Simulation summary

EtCpH adsorbed on bare Cu(111), associative (non-dissociative) adsorption at 1.14 nm⁻²
functional: rev-vdW-DF2
shortest bond length between an C atom of the adsorbate and an Cu atom of the surface: 2.32 Å